Calculated properties

r2SCAN+rVV10 with HSE06 band edges gives a film of Sr3V2O8 (01-12) on Si (110) a valence band offset of Sr3V2O8 with respect to Si of -3.89 eV and a conduction band offset of Sr3V2O8 with respect to Si of 0.229 eV.

r2SCAN+rVV10 with HSE06 band edges gives a film of Li2PdO2 (011) on SnO2 (101) a valence band offset of Li2PdO2 with respect to SnO2 of 1.26 eV and a conduction band offset of Li2PdO2 with respect to SnO2 of 1.66 eV.

r2SCAN+rVV10 with HSE06 band edges predicts that a film of ZnGa2O4 (110) on cubic La2O3 (110) has a valence band offset of ZnGa2O4 with respect to La2O3 of -0.853 eV and a conduction band offset of ZnGa2O4 with respect to La2O3 of -1.34 eV.

r2SCAN+rVV10 with HSE06 band edges gives a film of AgAlTe2 (101) on LaCuOS (102), coincidence cell 2 a valence band offset of AgAlTe2 with respect to LaCuOS of -0.427 eV and a conduction band offset of AgAlTe2 with respect to LaCuOS of -1.32 eV.

r2SCAN+rVV10 with HSE06 band edges predicts that a film of Si2CN4 (100) on cubic GeTe (110) has a valence band offset of Si2CN4 with respect to GeTe of -2.47 eV and a conduction band offset of Si2CN4 with respect to GeTe of 3.02 eV.

r2SCAN+rVV10 with HSE06 band edges predicts that P31c Si3N4(10-10) on P21/c SrNb2O6(010) has a valence band offset of Si3N4 with respect to SrNb2O6 of 0.748 eV and a conduction band offset of Si3N4 with respect to SrNb2O6 of 2.38 eV.

r2SCAN+rVV10 with HSE06 band edges predicts that a film of AlGaN2 (010) [wurtzite (10-10)] on Ba2TiSi2O8 (110) has a valence band offset of AlGaN2 with respect to Ba2TiSi2O8 of 1.59 eV and a conduction band offset of AlGaN2 with respect to Ba2TiSi2O8 of 0.115 eV.

r2SCAN+rVV10 with HSE06 band edges predicts that P63/mmc Al5C3N(0001) on I-42d CuInSe2(101) has a valence band offset of Al5C3N with respect to CuInSe2 of 0.0204 eV and a conduction band offset of Al5C3N with respect to CuInSe2 of 1.58 eV.

r2SCAN+rVV10 with HSE06 band edges gives Pnnm FeAs2(010) on C2/c Ba2ZnO3(010) a valence band offset of FeAs2 with respect to Ba2ZnO3 of -0.0988 eV and a conduction band offset of FeAs2 with respect to Ba2ZnO3 of -3.24 eV.

r2SCAN+rVV10 with HSE06 band edges gives P-3m1 La2O3(01-11) on R-3m NaErS2(0001), fit 2 (remark: 4f levels left out) a valence band offset of La2O3 with respect to NaErS2 of -1.94 eV and a conduction band offset of La2O3 with respect to NaErS2 of 0.201 eV.

r2SCAN+rVV10 with HSE06 band edges gives P21/c BaO2H2(10-1) on P-3m1 CaMg2Sb2(0001) a valence band offset of BaO2H2 with respect to CaMg2Sb2 of -4.51 eV and a conduction band offset of BaO2H2 with respect to CaMg2Sb2 of 0.795 eV.

r2SCAN+rVV10 with HSE06 band edges predicts that a film of Ar (111) on Sb2Te3 (0001) has a valence band offset of Ar with respect to Sb2Te3 of -6.19 eV and a conduction band offset of Ar with respect to Sb2Te3 of 4.01 eV.

r2SCAN+rVV10 with HSE06 band edges predicts that a film of PtAs2 (100) on LiF (100) has a valence band offset of PtAs2 with respect to LiF of 4.01 eV.

r2SCAN+rVV10 with HSE06 band edges predicts that a film of SiO2 (100) (P43212) on Sb2Te3 (0001) has a valence band offset of SiO2 with respect to Sb2Te3 of -3.59 eV and a conduction band offset of SiO2 with respect to Sb2Te3 of 3.79 eV.

r2SCAN+rVV10 with HSE06 band edges predicts that a film of InGaSb2 (100) [zincblende (110)] on SnSe (010) (Cmcm) has a valence band offset of InGaSb2 with respect to SnSe of 0.328 eV and a conduction band offset of InGaSb2 with respect to SnSe of -0.0493 eV.

r2SCAN+rVV10 with HSE06 band edges gives a film of rhombohedral Al2O3 (01-12) on BaTe (100) a valence band offset of Al2O3 with respect to BaTe of -3.22 eV and a conduction band offset of Al2O3 with respect to BaTe of 2.93 eV.

r2SCAN+rVV10 with HSE06 band edges gives a film of CdAs2 (100) on GaAs (111)A, coincidence cell 2 a valence band offset of CdAs2 with respect to GaAs of -0.230 eV and a conduction band offset of CdAs2 with respect to GaAs of -0.626 eV.

r2SCAN+rVV10 with HSE06 band edges predicts that a film of Ba2PCl (10-14) on PbSe (110) has a valence band offset of Ba2PCl with respect to PbSe of -0.488 eV and a conduction band offset of Ba2PCl with respect to PbSe of 1.02 eV.

r2SCAN+rVV10 with HSE06 band edges gives a film of triclinic HfZrO4 (001) [baddeleyite (001)] on Zn2PN3 (100) a valence band offset of HfZrO4 with respect to Zn2PN3 of -1.20 eV and a conduction band offset of HfZrO4 with respect to Zn2PN3 of -0.0457 eV.

r2SCAN+rVV10 with HSE06 band edges predicts that a film of BaMgF4 (010) on BaSnO3 (100), coincidence cell 3 has a valence band offset of BaMgF4 with respect to BaSnO3 of -2.32 eV and a conduction band offset of BaMgF4 with respect to BaSnO3 of 4.56 eV.

r2SCAN+rVV10 with HSE06 band edges predicts that a film of IrF3 (10-14) on ZnSe (110) has a valence band offset of IrF3 with respect to ZnSe of 0.204 eV and a conduction band offset of IrF3 with respect to ZnSe of 1.09 eV.

r2SCAN+rVV10 with HSE06 band edges predicts that a film of K2S (111) on WSe2 (0001) has a valence band offset of K2S with respect to WSe2 of 0.623 eV and a conduction band offset of K2S with respect to WSe2 of 2.56 eV.

r2SCAN+rVV10 with HSE06 band edges gives a film of YScO3 (100) on Ge (110), coincidence cell 2 a valence band offset of YScO3 with respect to Ge of -3.75 eV and a conduction band offset of YScO3 with respect to Ge of 1.88 eV.

r2SCAN+rVV10 with HSE06 band edges predicts that I-42m Cu2CdSiTe4(110) on Aea2 Si2CN4(100) has a valence band offset of Cu2CdSiTe4 with respect to Si2CN4 of 2.13 eV and a conduction band offset of Cu2CdSiTe4 with respect to Si2CN4 of -2.50 eV.

r2SCAN+rVV10 with HSE06 band edges gives a film of NaO (0001) on MgCl2 (0001) a valence band offset of NaO with respect to MgCl2 of 5.35 eV and a conduction band offset of NaO with respect to MgCl2 of 2.32 eV.

r2SCAN+rVV10 with HSE06 band edges gives a film of SrTe (100) on Ta2O5 (110) a valence band offset of SrTe with respect to Ta2O5 of 2.86 eV and a conduction band offset of SrTe with respect to Ta2O5 of 0.371 eV.

r2SCAN+rVV10 with HSE06 band edges gives a film of CaCrO4 (100) on Cs2PbCl6 (111) a valence band offset of CaCrO4 with respect to Cs2PbCl6 of 0.127 eV and a conduction band offset of CaCrO4 with respect to Cs2PbCl6 of 1.26 eV.

r2SCAN+rVV10 with HSE06 band edges gives a film of Ba2ZrO4 (001) on MgF2 (100), coincidence cell 2 a valence band offset of Ba2ZrO4 with respect to MgF2 of 4.41 eV and a conduction band offset of Ba2ZrO4 with respect to MgF2 of -0.615 eV.

r2SCAN+rVV10 with HSE06 band edges gives a film of HfS2 (0001) on Te4O9 (0001) a valence band offset of HfS2 with respect to Te4O9 of 0.781 eV and a conduction band offset of HfS2 with respect to Te4O9 of -0.993 eV.

r2SCAN+rVV10 with HSE06 band edges gives a film of NaMgAs (001) on TiO2 (100) (P42/mnm) a valence band offset of NaMgAs with respect to TiO2 of 2.84 eV and a conduction band offset of NaMgAs with respect to TiO2 of 1.22 eV.

r2SCAN+rVV10 with HSE06 band edges gives a film of B (11-20) on trigonal GeO2 (01-11), coincidence cell 2 a valence band offset of B with respect to GeO2 of 4.92 eV and a conduction band offset of B with respect to GeO2 of 1.54 eV.

r2SCAN+rVV10 with HSE06 band edges gives Fd-3m CoAl2O4(100) on Pm-3m BaSnO3(100) a valence band offset of CoAl2O4 with respect to BaSnO3 of 1.40 eV and a conduction band offset of CoAl2O4 with respect to BaSnO3 of 3.91 eV.